Simulation summary

Within r2SCAN+rVV10, a polar o-phase (Pca21) Hf0.5Zr0.5O2 (101) film with 8 layers of metal ions and vacuum on both sides (spontaneous polarization along c, Hf/Zr/Hf/Zr plane sequence, 2 OH⁻/37 Å² added to the + face, 2 H⁺/37 Å² to the − face) (remark: not checked against measurements; includes the effect of the field from its faces' net charge; it may have no barrier to the lower form; only metastable) is found to have an excess normal force per unit width per face along the 5.04 Å cell edge (positive in tension) of 1.35 N/m, an excess in-plane normal force per unit width per face perpendicular to the 5.04 Å cell edge (positive in tension) of 3.99 N/m and an abs. excess shear stress (per face, along the 5.04 Å cell axis) of 2.54 N/m.